First-principles data

optPBE-vdW run on Ni₉ZnSi₂ (space group P4/mmm), neutral Zn vacancy, 48-atom cell, from the pure elements (remark: doubtful: it includes the strain energy of another functional's geometry) finished: formation energy = 1.9 eV
DFT-HSE06 run on Pd₅Zn₂Al (space group I4/mmm), (100) face, 6.0 Å film finished: calculated E_g = 0.0 eV
DFT-HSE06 run on Co₃Si (space group I4/mmm), (100) face, 3.5 Å film finished: net spin moment = 1.2 Bohr magnetons per atom
DFT-r2SCAN run on BeZnSn₂As₄ (space group I4̄), Ga atom occupying a Sn lattice site (site 1 of 2), 1 in 10 finished: a-axis lattice constant = 5.709 Å, length of lattice vector c = 11.49 Å, mean dopant–neighbour distance over the 4 closest atoms = 2.483 Å, relative change in volume per atom = -1.244 %
DFT-HSE06 run on Cs2HgF4 (space group I4/mmm), (001) surface, 21.4 Å film finished: mean nearest-neighbor separation = 2.490 Å, z_max − z_min of the slab's atomic positions = 19.05 Å, smallest interatomic separation = 2.221 Å
DFT-r2SCAN run on MoBiF₆ (space group R3̄) finished: largest on-site spin moment = 1.991 Bohr magnetons
MS2 run on 1T-niobium ditelluride, Sn atom occupying a Te lattice site, 25% Sn finished: DOS near E_F (about ±0.4 eV) = 0.581 states/eV per atom
mBEEF run on La₆InPb₂ (space group P6̄2m) (remark: doubtful: it includes the strain energy of another functional's geometry) finished: ΔE_f = -0.6 eV atom⁻¹
DFT-PBEsol run on Ca₂FeMoO₆ (space group P2₁/c), (010) face, 5.5 Å film finished: surface energy γ = 1.0 J/m^2
DFT-PBEsol run on La₂Ru₃CoGa₄ (space group P4̄m2), neutral interstitial La, 30-atom cell finished: DOS near E_F (about ±0.4 eV) = 0.655 states/eV per atom, spin polarization around the Fermi energy = -0.98 %, total magnetic moment per cell = 0.144 Bohr magnetons
N12 run on beta-Ti₃Au, Rh atom occupying an Au lattice site, 1 in 8 finished: DOS near E_F (about ±0.4 eV) = 1.195 states/eV per atom
DFT-PBEsol run on Ti₅Nb₃CN₇ (space group Cm), Zr atom occupying a Ti lattice site (site 3 of 4), 1 in 10 finished: substitution energy E_sub = 0.2 eV
PET-MAD-S 1.6+D3(BJ) (machine-learned potential) run on MgHg₂Te₃ (space group Imm2) finished: Hill shear modulus = 11.23 GPa, Hill Young's modulus E_H = 30.81 GPa, Poisson's ratio (Hill) = 0.372, v_L (polycrystal) = 2.904 km s⁻¹, S-wave velocity of the polycrystalline material = 1.312 km s⁻¹, Θ_D (elastic) = 135.6 K
HLE17 run on GaAl₅ (space group P3̄m1), (101̄0) face, 9.9 Å film finished: DOS near E_F (about ±0.2 eV) = 0.431 states/eV per atom
DFT-PBEsol run on copper(II) hexafluorozirconate (space group C2/m), (001) face, 8.3 Å film finished: net spin moment = 0.1 Bohr magnetons per atom
DFT-HSE06 run on CaPdPtGe₂ (space group P4/nmm), (100) face, 6.5 Å film (remark: doubtful: it includes the strain energy of another functional's geometry) finished: surface energy γ = 1.0 J/m^2